compound, system, method, remark, result
amorphous In-Zn-O with In:Zn = 1:5, "O atom (bonded to 5 Zn; to 4 Zn without the defect; 3.57 Å from the defect) at interstitial H (charge -1; as a hydroxyl; nearest metals Zn at 2.0 Å, Zn at 2.3 Å, Zn at 2.5 Å, Zn at 2.5 Å and Zn at 2.8 Å)", r2SCAN meta-GGA, "not checked against measurements; a learned potential made the glass; it may ionize in a larger cell; metals trap two of the electrons, and in HSE06 such forms are almost never as stable as charge +1; without the cell's charged background, about 0.2 eV higher per unit of positive charge; with the core hole its sign may differ", O 1s XPS binding energy shift (initial-state approximation) referenced to the mean of all O sites in the defect-free film 0.02 eV; initial-state oxygen 1s core-electron binding energy minus that of the same atom without the defect -0.08 eV
amorphous Ga-Zn-O with Ga:Zn = 5:1, "O atom (bonded to 3 Ga; 3.07 Å from the defect) at an O vacancy with one H 3.9 Å away (charge -1; as H on metal; the missing O was bonded to 2 Ga and 2 Zn; the metals nearest to the vacant site are Ga at 1.4 Å, Ga at 1.7 Å, Ga at 2.1 Å, Ga at 3.0 Å and Ga at 3.6 Å)", r2SCAN meta-GGA, "not checked against measurements; a learned potential made the glass; metals trap two of the electrons; without the cell's charged background, about 0.2 eV higher per unit of positive charge; with the core hole its sign may differ", O 1s XPS binding energy shift (initial-state approximation) referenced to the mean of all O sites in the defect-free film -0.35 eV; initial-state oxygen 1s core-electron binding energy minus that of the same atom without the defect -0.11 eV
amorphous In-Ga oxide (In:Ga = 2:1), "O atom (bonded to 3 In; 3.59 Å from the defect) at interstitial H (charge -1; as a hydroxyl; nearest metals In at 2.4 Å, In at 2.5 Å, In at 2.5 Å, In at 2.6 Å and Ga at 3.0 Å)", r2SCAN meta-GGA, "not checked against measurements; a learned potential made the glass; metals trap two of the electrons, and in HSE06 such forms are almost never as stable as charge +1; includes a lasting rearrangement of the glass; without the cell's charged background, about 0.2 eV higher per unit of positive charge; with the core hole its sign may differ", O 1s XPS binding energy shift (initial-state approximation) referenced to the mean of all O sites in the defect-free film -0.36 eV; initial-state oxygen 1s core-electron binding energy minus that of the same atom without the defect 0.23 eV
amorphous In-Ga-Zn oxide (In:Ga:Zn = 5:1:6), "O atom (bonded to 1 In, 1 Ga and 1 Zn; to 2 In, 1 Ga and 1 Zn without the defect; 3.03 Å from the defect) at interstitial H (charge +1; as a hydroxyl; nearest metals Ga at 2.4 Å, In at 2.6 Å, Zn at 2.9 Å, In at 3.1 Å and In at 3.2 Å)", r2SCAN meta-GGA, "not checked against measurements; a learned potential made the glass; without the cell's charged background, about 0.2 eV higher per unit of positive charge; with the core hole its sign may differ", O 1s XPS binding energy shift (initial-state approximation) referenced to the mean of all O sites in the defect-free film -0.23 eV; initial-state oxygen 1s core-electron binding energy minus that of the same atom without the defect -0.43 eV
amorphous In-Ga-O with In:Ga = 1:2, "O atom (bonded to 3 Ga; 3.52 Å from the defect) at an O vacancy holding one H (charge +1; as H on metal; the missing O was bonded to 1 In and 3 Ga; nearest metals Ga at 1.9 Å, Ga at 1.9 Å, Ga at 2.2 Å, In at 2.3 Å and Ga at 3.4 Å)", r2SCAN meta-GGA, "not checked against measurements; a learned potential made the glass; without the cell's charged background, about 0.2 eV higher per unit of positive charge; with the core hole its sign may differ", O 1s XPS binding energy shift (initial-state approximation) referenced to the mean of all O sites in the defect-free film -0.03 eV; initial-state oxygen 1s core-electron binding energy minus that of the same atom without the defect 0.04 eV
amorphous In-Ga-Zn oxide (In:Ga:Zn = 2:3:1), "O atom (bonded to 1 In, 2 Ga and 1 Zn; 3.00 Å from the defect) at interstitial H (charge -1; as a hydroxyl; nearest metals Zn at 2.2 Å, In at 2.4 Å, In at 2.6 Å, In at 2.8 Å and Ga at 3.3 Å)", r2SCAN meta-GGA, "not checked against measurements; a learned potential made the glass; metals trap two of the electrons, and in HSE06 such forms are almost never as stable as charge +1; without the cell's charged background, about 0.2 eV higher per unit of positive charge; with the core hole its sign may differ", O 1s XPS binding energy shift (initial-state approximation) referenced to the mean of all O sites in the defect-free film -0.27 eV; initial-state oxygen 1s core-electron binding energy minus that of the same atom without the defect 0.05 eV
amorphous Ga-Zn oxide (Ga:Zn = 1:1), "O atom (bonded to 2 Ga and 1 Zn; 3.28 Å from the defect) at an O vacancy with one H 2.2 Å away (charge -1; as H on metal; the missing O was bonded to 2 Ga and 2 Zn; the metals nearest to the vacant site are Ga at 1.4 Å, Ga at 1.6 Å, Zn at 2.1 Å, Zn at 2.6 Å and Zn at 2.7 Å)", r2SCAN meta-GGA, "not checked against measurements; a learned potential made the glass; metals trap two of the electrons; without the cell's charged background, about 0.2 eV higher per unit of positive charge; with the core hole its sign may differ", O 1s XPS binding energy shift (initial-state approximation) referenced to the mean of all O sites in the defect-free film -0.75 eV; initial-state oxygen 1s core-electron binding energy minus that of the same atom without the defect -0.34 eV
amorphous InGaZnO_x (In/Ga/Zn molar ratio 10/1/1), "O atom (bonded to 3 In and 1 Zn; 3.43 Å from the defect) at an O vacancy holding one H (charge -1; as H on metal; the missing O was bonded to 4 In; nearest metals In at 1.7 Å, In at 1.9 Å, In at 2.6 Å, In at 2.6 Å and In at 4.0 Å)", r2SCAN meta-GGA, "not checked against measurements; a learned potential made the glass; it may ionize in a larger cell; metals trap two of the electrons, and in HSE06 such forms are almost never as stable as charge +1; without the cell's charged background, about 0.2 eV higher per unit of positive charge; with the core hole its sign may differ", O 1s XPS binding energy shift (initial-state approximation) referenced to the mean of all O sites in the defect-free film 0.26 eV; initial-state oxygen 1s core-electron binding energy minus that of the same atom without the defect -0.09 eV
amorphous Ga-Zn oxide (Ga:Zn = 1:5), "O atom (neighbours Zn at 1.92 Å (which has 4 O), Zn at 1.96 Å (4 O), Zn at 1.96 Å (4 O), Zn at 2.00 Å (4 O)), defect-free, quenched sample 7", r2SCAN meta-GGA, not checked against measurements; a learned potential made the glass, O 1s XPS binding energy shift (initial-state approximation) referenced to the mean of all O sites in the defect-free film 0.12 eV
amorphous In-Zn-O with In:Zn = 5:1, "O atom (bonded to 3 In and 1 Zn; 3.31 Å from the defect) at an O vacancy with one H 2.1 Å away (charge -1; as H on metal; the missing O was bonded to 3 In; the metals nearest to the vacant site are In at 1.7 Å, In at 1.8 Å, In at 2.2 Å, In at 3.6 Å and In at 3.9 Å)", r2SCAN meta-GGA, "not checked against measurements; a learned potential made the glass; the structure isn't a minimum in HSE06; metals trap two of the electrons, and in HSE06 such forms are almost never as stable as charge +1; without the cell's charged background, about 0.2 eV higher per unit of positive charge; with the core hole its sign may differ", O 1s XPS binding energy shift (initial-state approximation) referenced to the mean of all O sites in the defect-free film -0.06 eV; initial-state oxygen 1s core-electron binding energy minus that of the same atom without the defect -0.12 eV
melt-quenched amorphous InGaZnO₄ (quench rate 3 K/ps), "O atom (bonded to 3 In; 2.90 Å from the defect) at an O vacancy with one H 2.3 Å away (charge -1; as H on metal; the missing O was bonded to 2 In and 1 Ga; the metals nearest to the vacant site are Ga at 1.4 Å, In at 1.8 Å, In at 2.2 Å, Ga at 3.3 Å and Zn at 3.5 Å)", r2SCAN meta-GGA, "not checked against measurements; a learned potential made the glass; metals trap two of the electrons, and in HSE06 such forms are almost never as stable as charge +1; without the cell's charged background, about 0.2 eV higher per unit of positive charge; with the core hole its sign may differ", O 1s XPS binding energy shift (initial-state approximation) referenced to the mean of all O sites in the defect-free film -0.45 eV; initial-state oxygen 1s core-electron binding energy minus that of the same atom without the defect 0.02 eV
amorphous InGaZnO_x (In/Ga/Zn molar ratio 1/4/1), "O atom (bonded to 1 In and 2 Ga; 2.83 Å from the defect) (the lower in shift of 2 such) at interstitial H (charge -1; as H on metal; nearest metals Ga at 1.6 Å, Zn at 2.7 Å, Ga at 3.1 Å, Ga at 3.2 Å and Zn at 3.3 Å)", r2SCAN meta-GGA, "not checked against measurements; a learned potential made the glass; usually not the lowest form at this charge; without the cell's charged background, about 0.2 eV higher per unit of positive charge; with the core hole its sign may differ", O 1s XPS binding energy shift (initial-state approximation) referenced to the mean of all O sites in the defect-free film -0.27 eV; initial-state oxygen 1s core-electron binding energy minus that of the same atom without the defect 0.01 eV
amorphous InGaZnO_x (In/Ga/Zn molar ratio 2/1/2), "O atom (bonded to 2 In and 2 Zn; 2.93 Å from the defect) at interstitial H (charge -1; as a hydroxyl; nearest metals In at 2.6 Å, Zn at 2.6 Å, Zn at 2.6 Å, In at 2.7 Å and In at 2.8 Å)", r2SCAN meta-GGA, "not checked against measurements; a learned potential made the glass; it may ionize in a larger cell; metals trap two of the electrons, and in HSE06 such forms are almost never as stable as charge +1; without the cell's charged background, about 0.2 eV higher per unit of positive charge; with the core hole its sign may differ", O 1s XPS binding energy shift (initial-state approximation) referenced to the mean of all O sites in the defect-free film -0.12 eV; initial-state oxygen 1s core-electron binding energy minus that of the same atom without the defect -0.20 eV
amorphous InGaZnO_x (In/Ga/Zn molar ratio 2/1/3), "O atom (bonded to 4 Zn; 3.62 Å from the defect) at interstitial H (charge -1; as a hydroxyl; nearest metals Zn at 2.1 Å, Zn at 2.3 Å, Zn at 2.4 Å, In at 2.5 Å and In at 2.7 Å)", r2SCAN meta-GGA, "not checked against measurements; a learned potential made the glass; the structure isn't a minimum in HSE06; metals trap two of the electrons, and in HSE06 such forms are almost never as stable as charge +1; includes a lasting rearrangement of the glass; without the cell's charged background, about 0.2 eV higher per unit of positive charge; with the core hole its sign may differ", O 1s XPS binding energy shift (initial-state approximation) referenced to the mean of all O sites in the defect-free film 0.09 eV; initial-state oxygen 1s core-electron binding energy minus that of the same atom without the defect 0.35 eV
amorphous Ga-Zn-O with Ga:Zn = 2:1, "O atom (bonded to 3 Ga; 3.65 Å from the defect) at interstitial H (charge -1; as H on metal; nearest metals Ga at 1.7 Å, Zn at 1.8 Å, Ga at 2.2 Å, Zn at 3.0 Å and Ga at 3.1 Å)", r2SCAN meta-GGA, "not checked against measurements; a learned potential made the glass; usually not the lowest form at this charge; without the cell's charged background, about 0.2 eV higher per unit of positive charge; with the core hole its sign may differ", O 1s XPS binding energy shift (initial-state approximation) referenced to the mean of all O sites in the defect-free film -0.74 eV; initial-state oxygen 1s core-electron binding energy minus that of the same atom without the defect -0.21 eV
amorphous InGaZnO_x (In/Ga/Zn molar ratio 1/3/6), "O atom (bonded to 2 Ga and 1 Zn; 3.81 Å from the defect) at an O vacancy with one H 4.0 Å away (charge -1; as H on metal; the missing O was bonded to 2 Ga and 2 Zn; the metals nearest to the vacant site are Ga at 1.3 Å, Zn at 1.8 Å, Zn at 2.0 Å, Zn at 3.1 Å and Ga at 3.6 Å)", r2SCAN meta-GGA, "not checked against measurements; a learned potential made the glass; metals trap two of the electrons, and in HSE06 such forms are almost never as stable as charge +1; includes a lasting rearrangement of the glass; without the cell's charged background, about 0.2 eV higher per unit of positive charge; with the core hole its sign may differ", O 1s XPS binding energy shift (initial-state approximation) referenced to the mean of all O sites in the defect-free film -0.04 eV; initial-state oxygen 1s core-electron binding energy minus that of the same atom without the defect -0.09 eV
amorphous form of Ga₂O₃, "O atom (bonded to 3 Ga; 2.81 Å from the defect) at an O vacancy (charge +2; the missing O was bonded to 3 Ga; nearest metals Ga at 2.4 Å, Ga at 2.7 Å, Ga at 2.8 Å, Ga at 3.0 Å and Ga at 3.0 Å)", r2SCAN meta-GGA, "not checked against measurements; a learned potential made the glass; without the cell's charged background, about 0.2 eV higher per unit of positive charge; with the core hole its sign may differ", O 1s XPS binding energy shift (initial-state approximation) referenced to the mean of all O sites in the defect-free film -0.31 eV; initial-state oxygen 1s core-electron binding energy minus that of the same atom without the defect 0.18 eV
amorphous InGaZnO_x (In/Ga/Zn molar ratio 3/2/1), "O atom (bonded to 2 In and 1 Ga; 2.88 Å from the defect) at interstitial H (charge -1; as H on metal; nearest metals Zn at 1.8 Å, In at 1.9 Å, Ga at 2.6 Å, Ga at 3.0 Å and In at 3.0 Å)", r2SCAN meta-GGA, "not checked against measurements; a learned potential made the glass; usually not the lowest form at this charge; without the cell's charged background, about 0.2 eV higher per unit of positive charge; with the core hole its sign may differ", O 1s XPS binding energy shift (initial-state approximation) referenced to the mean of all O sites in the defect-free film -0.17 eV; initial-state oxygen 1s core-electron binding energy minus that of the same atom without the defect -0.29 eV
amorphous Ga-Zn-O with Ga:Zn = 1:2, "O atom (of a hydroxyl; neighbours Ga at 1.91 Å (which has 4 O), Zn at 2.02 Å (4 O); H at 0.984 Å; 0.98 Å from the defect) at interstitial H (charge +1; as a hydroxyl; nearest metals Ga at 2.5 Å, Zn at 2.5 Å, Zn at 2.8 Å, Ga at 3.0 Å and Zn at 3.3 Å)", r2SCAN meta-GGA, "not checked against measurements; a learned potential made the glass; includes a lasting rearrangement of the glass; without the cell's charged background, about 0.2 eV higher per unit of positive charge; with the core hole its sign may differ", O 1s XPS binding energy shift (initial-state approximation) referenced to the mean of all O sites in the defect-free film 0.67 eV; initial-state oxygen 1s core-electron binding energy minus that of the same atom without the defect 0.91 eV
amorphous In-Ga-Zn oxide (In:Ga:Zn = 1:2:1), "O atom (bonded to 3 Ga; 3.24 Å from the defect) at interstitial H (charge +1; as a hydroxyl; nearest metals Ga at 2.3 Å, Ga at 2.6 Å, In at 2.7 Å, Ga at 2.8 Å and In at 3.0 Å)", r2SCAN meta-GGA, "not checked against measurements; a learned potential made the glass; without the cell's charged background, about 0.2 eV higher per unit of positive charge; with the core hole its sign may differ", O 1s XPS binding energy shift (initial-state approximation) referenced to the mean of all O sites in the defect-free film 0.27 eV; initial-state oxygen 1s core-electron binding energy minus that of the same atom without the defect 0.52 eV
amorphous In2O3, "O atom (bonded to 4 In; 2.68 Å from the defect) at an O vacancy (charge +2; the missing O was bonded to 4 In; nearest metals In at 2.4 Å, In at 2.4 Å, In at 2.4 Å, In at 2.5 Å and In at 3.1 Å)", r2SCAN meta-GGA, "not checked against measurements; a learned potential made the glass; without the cell's charged background, about 0.2 eV higher per unit of positive charge; with the core hole its sign may differ", O 1s XPS binding energy shift (initial-state approximation) referenced to the mean of all O sites in the defect-free film 0.23 eV; initial-state oxygen 1s core-electron binding energy minus that of the same atom without the defect 0.22 eV
amorphous In-Zn-O with In:Zn = 1:1, "O atom (bonded to 2 In and 2 Zn; 3.00 Å from the defect) at interstitial H (charge -1; as H on metal; nearest metals Zn at 1.6 Å, Zn at 1.6 Å, In at 2.9 Å, In at 2.9 Å and In at 3.2 Å)", r2SCAN meta-GGA, "not checked against measurements; a learned potential made the glass; usually not the lowest form at this charge; includes a lasting rearrangement of the glass; without the cell's charged background, about 0.2 eV higher per unit of positive charge; with the core hole its sign may differ", O 1s XPS binding energy shift (initial-state approximation) referenced to the mean of all O sites in the defect-free film -0.16 eV; initial-state oxygen 1s core-electron binding energy minus that of the same atom without the defect -0.05 eV